According to r²SCAN+rVV10, Nb substituting for Mo (site 1 of 2) in CaPbMo2O8 (space group I-4) (1 in 4) has a substitutional energy of -0.48 eV.

According to MACE-MPA-0+D3(BJ) (machine-learned potential), substitutional N on the O site (N_O) (site 2 of 4) in YTaO₄ (space group No. 4) (1 in 16) has a substitutional energy of 4.34 eV.

According to PBEsol, substitutional B on the Ge site (B_Ge) in GeC₇ (space group No. 215) (1 in 8) (remark: doubtful: it includes the strain energy of another functional's geometry) has a substitutional energy of -4.47 eV.

According to r²SCAN, substitutional S on the N site (S_N) in a sheet of BN (1 in 16) has a substitutional energy of 4.94 eV.

According to PBE+D3(BJ), substitutional Sb on the S site (Sb_S) (next to 3 Mo) in TiMoS₄ (space group No. 187) (1 in 16) has a substitutional energy of 2.02 eV.

At the MACE-MPA-0 (machine-learned potential) level, substitutional Sn on the Si site (Sn_Si) in tetragonal WSi₂ (1 in 18) shows a substitutional energy of 2.49 eV.

According to PBEsol, substitutional Ag on the Au site (Ag_Au) (next to 1 Au, 4 Cu and 5 In) in Au₃CuIn₂ (space group No. 99) (1 in 12) has a substitutional energy of 0.33 eV.

At the optB88-vdW level, substitutional C on the N site (C_N) (site 2 of 3) in In₃GaN₃As (space group No. 8) (under +1% of biaxial strain in the (11-20) plane (on the ordered crystal's own axes), 1 in 12) (remark: doubtful: it includes the strain energy of another functional's geometry) shows a substitutional energy of 2.15 eV.

According to MACE-MPA-0 (machine-learned potential), Si substituting for Ga (site 3 of 3) in Ga3AlO6 (space group R3) (1 in 12) has a substitutional energy of -1.58 eV.

According to PET-OMat-S (machine-learned potential), Pt substituting for Fe in Fe2Ni (space group I4/mmm) (under -2% of biaxial strain in the (001) plane, 1 in 18) has a substitutional energy of -0.21 eV.

According to PBE, P substituting for Si (site 2 of 5) in Si5C4Ge (space group Cm) (1 in 15) has a substitutional energy of 1.46 eV.

At the PET-OMat-S (machine-learned potential) level, substitutional Au on the Cd site (Au_Cd) in defect chalcopyrite CdAl₂Se₄ (1 in 5) shows a substitutional energy of 1.71 eV.

At the r²SCAN level, substitutional Sb on the Pb site (Sb_Pb) in ordered PbZr₀.₅Ti₀.₅O₃ (space group No. 25) (1 in 8) (remark: doubtful: it includes the strain energy of another functional's geometry) shows a substitutional energy of 1.91 eV.

At the PBE+D3(BJ) level, S substituting for N (site 4 of 4) in In3Al2GaN6 (space group Cm) (1 in 24) (remark: doubtful: it includes the strain energy of another functional's geometry) shows a substitutional energy of 1.07 eV.

At the PBE+D3 level, substitutional P on the Te site (P_Te) in ordered In₀.₅Ga₀.₅Se₀.₅Te₀.₅ (space group No. 187) (1 in 8) (remark: doubtful: it includes the strain energy of another functional's geometry) shows a substitutional energy of 0.84 eV.

According to r²SCAN+D3(BJ), substitutional P on the S site (P_S) (site 1 of 3) in ordered PtS₀.₇₅Se₁.₂₅ (space group No. 156) (1 in 9) has a substitutional energy of 0.26 eV.